First-principles data

According to PET-MAD-S 1.6 (machine-learned potential), 3C-Ag ((111) biaxial strain, ε$_∥$ = +3%, ε$_⊥$ = 0) has an E(ε) − E(0) of 17.23 meV atom⁻¹ and an average in-plane normal stress (+ tensile, − compressive) of 4.799 GPa. According to PET-OMAD-S (machine-learned potential), ScInAl2N4 [R-3m] (-3.6% biaxial strain in the (0001) plane) has an E(ε) − E(0) of 46.70 meV atom⁻¹ and an average in-plane normal stress (+ tensile, − compressive) of -22.05 GPa. According to r²SCAN, AgGaTe2 [I-42d] (-2.25% uniaxial strain along [110]) has an E(ε) − E(0) of 2.480 meV atom⁻¹ and a σ$_{uniaxial}$ (tensile > 0) of -1.151 GPa. At the PET-MAD-S 1.6 (machine-learned potential) level, Ag5Sn [C2] (-2% biaxial strain in the (100) plane) shows an E(ε) − E(0) of 5.061 meV atom⁻¹ and an average in-plane normal stress (+ tensile, − compressive) of -2.279 GPa. According to rev-vdW-DF2, CdI2-type SiS2 [P-3m1] (+2.4% shear strain between [11-20] and [0001]) has an E(ε) − E(0) of 0.340 meV atom⁻¹ and a shear stress τ of 0.246 GPa. According to rigid-ion Morse (force field), Mg$_5$ZnO$_6$ [R32, #155] ((0001) in-plane biaxial strain of -0.5%) has an E(ε) − E(0) of 0.479 meV atom⁻¹ and an average in-plane normal stress (+ tensile, − compressive) of -1.379 GPa. At the LDA level, Cd$_3$Hg$_3$Se$_5$Te [P3m1, #156] ((10$\bar{1}$0) in-plane biaxial strain of -1.5%) shows an E(ε) − E(0) of 2.654 meV atom⁻¹ and an average in-plane normal stress (+ tensile, − compressive) of -1.021 GPa. At the PET-OMat-S (machine-learned potential) level, Zr$_3$Co$_4$Ge$_4$ [Immm, #71] ((001) in-plane biaxial strain of -1.6%) shows an E(ε) − E(0) of 8.343 meV atom⁻¹ and an average in-plane normal stress (+ tensile, − compressive) of -5.669 GPa. At the MS1 level, CsPbInCl$_6$ [P312, #149] (uniaxially strained by -1.6% along [11$\bar{2}$0]) shows an E(ε) − E(0) of 0.310 meV atom⁻¹ and a σ$_{uniaxial}$ (tensile > 0) of -0.141 GPa. At the AM05 level, Mg$_2$Zn$_3$S$_3$Te$_2$ [R3m, #160] (uniaxially strained by -1% along [1$\bar{1}$00]) shows an E(ε) − E(0) of 0.490 meV atom⁻¹ and a σ$_{uniaxial}$ (tensile > 0) of -0.619 GPa. At the r2SCAN+D3(BJ) level, HfTi$_2$S$_6$ [P$\bar{3}$1m, #162] ((0001) biaxial strain, ε$_∥$ = -1.5%, ε$_⊥$ = 0) shows an E(ε) − E(0) of 5.463 meV atom⁻¹ and an average in-plane normal stress (+ tensile, − compressive) of -2.984 GPa. At the HSE level, Y$_2$BiO$_2$ [I4/mmm, #139] (uniaxially strained by +4.5% along [100]) (remark: doubtful) shows an E(ε) − E(0) of 11.81 meV atom⁻¹. At the PET-MAD-S 1.6 (machine-learned potential) level, zinc-blende AlAs (+1.5% [001]/[110] shear strain) shows an E(ε) − E(0) of 0.817 meV atom⁻¹ and a shear stress τ of 0.774 GPa. At the PET-MAD-S 1.6 (machine-learned potential) level, alpha-GeTe ((0001) in-plane biaxial strain of -0.5%) shows an E(ε) − E(0) of 0.327 meV atom⁻¹ and an average in-plane normal stress (+ tensile, − compressive) of -0.370 GPa. At the r2SCAN+SOC level, HfSeH$_2$ [Pmn2$_1$, #31] (uniaxially strained by -2% along [100]) shows an E(ε) − E(0) of 3.435 meV atom⁻¹ and a σ$_{uniaxial}$ (tensile > 0) of -4.682 GPa. According to r²SCAN, Si$_5$C$_3$Ge$_2$ [I$\bar{4}$m2, #119] ((001) in-plane biaxial strain of -1.6%) (remark: doubtful) has an E(ε) − E(0) of 3.365 meV atom⁻¹. According to MACE-MPA-0 (machine-learned potential), ordered Sc$_{0.5}$Ga$_{0.5}$N [R$\bar{3}$m, #166] (+2.4% strain along the [11$\bar{2}$0] axis, no transverse cell relaxation) has an E(ε) − E(0) of 6.769 meV atom⁻¹ and a σ$_{uniaxial}$ (tensile > 0) of 8.323 GPa. At the SevenNet-l3i5 (machine-learned potential) level, alpha-VIr [Cmmm, #65] (uniaxially strained by -0.5% along [100]) (remark: doubtful: it relaxed to a cell whose proportions differ from the given one's by over 8%) shows an E(ε) − E(0) of 0.039 meV atom⁻¹ and a σ$_{uniaxial}$ (tensile > 0) of -0.202 GPa. At the PET-OMat-S (machine-learned potential) level, Ga4C3 [R-3m] (+1.6% biaxial strain in the (0001) plane) shows an E(ε) − E(0) of 6.780 meV atom⁻¹ and an average in-plane normal stress (+ tensile, − compressive) of 5.147 GPa. At the MACE-MPA-0+D3(BJ) (machine-learned potential) level, BeNaAgSiSe$_4$ [I$\bar{4}$, #82] (uniaxially strained by -1.6% along [110]) shows an E(ε) − E(0) of -0.567 meV atom⁻¹ and a σ$_{uniaxial}$ (tensile > 0) of 0.255 GPa. At the GGA-PBEsol level, ZnGaAsS [R3m, #160] ((0001) biaxial strain, ε$_∥$ = +2.25%, ε$_⊥$ = 0) shows an E(ε) − E(0) of 9.838 meV atom⁻¹ and an average in-plane normal stress (+ tensile, − compressive) of 3.625 GPa. According to AM05, Cu2HgSiSeTe3 [Cm] (-2.4% uniaxial strain along [100]) has an E(ε) − E(0) of 2.952 meV atom⁻¹ and a σ$_{uniaxial}$ (tensile > 0) of -1.432 GPa. According to GGA-PBEsol, ZrTi2Pt3Si3 [P3m1] (+2% biaxial strain in the (0001) plane, other dimensions held) has an E(ε) − E(0) of 16.72 meV atom⁻¹ and an average in-plane normal stress (+ tensile, − compressive) of 7.393 GPa. At the LAK level, SnHfO$_3$ [R3m, #160] ((0001) in-plane biaxial strain of -3%) shows an E(ε) − E(0) of 27.12 meV atom⁻¹ and an average in-plane normal stress (+ tensile, − compressive) of -9.839 GPa. At the MACE-MPA-0 (machine-learned potential) level, Ir2PdGa3 [P4/mmm] (+3% shear strain between [100] and [001]) shows an E(ε) − E(0) of 1.913 meV atom⁻¹ and a shear stress τ of 1.419 GPa. According to r²SCAN, CsCl-type BaTe ((001) in-plane biaxial strain of -1.5%) has an E(ε) − E(0) of 5.422 meV atom⁻¹ and an average in-plane normal stress (+ tensile, − compressive) of -1.462 GPa. According to rSCAN, 2H-Ge (+2% strain along the [1$\bar{1}$00] axis, no transverse cell relaxation) has an E(ε) − E(0) of 3.845 meV atom⁻¹ and a σ$_{uniaxial}$ (tensile > 0) of 2.814 GPa. According to r²SCAN, MgZn$_3$S$_2$Te$_2$ [C2, #5] (uniaxially strained by +0.8% along [100]) has an E(ε) − E(0) of 0.281 meV atom⁻¹ and a σ$_{uniaxial}$ (tensile > 0) of 0.458 GPa. At the r2SCAN+D3(BJ) level, ZrPtSSe$_3$ [P3m1, #156] ((0001) in-plane biaxial strain of +0.75%) shows an E(ε) − E(0) of 1.344 meV atom⁻¹ and an average in-plane normal stress (+ tensile, − compressive) of 1.242 GPa. At the r2SCAN+D3(BJ)-ATM level, Sr$_2$ZrTiO$_6$ [C2/m, #12] ((001) in-plane biaxial strain of -1.6%) shows an E(ε) − E(0) of 6.615 meV atom⁻¹ and an average in-plane normal stress (+ tensile, − compressive) of -5.236 GPa. At the mBEEF level, LT-TiPtGe (+1.5% strain along the [110] axis, no transverse cell relaxation) shows an E(ε) − E(0) of 2.834 meV atom⁻¹ and a σ$_{uniaxial}$ (tensile > 0) of 3.913 GPa. According to r²SCAN, ordered Mg$_{0.6}$Zn$_{0.4}$O [I4/mmm, #139] (+1.8% [001]/[100] shear strain) has an E(ε) − E(0) of 1.208 meV atom⁻¹ and a shear stress τ of 2.278 GPa.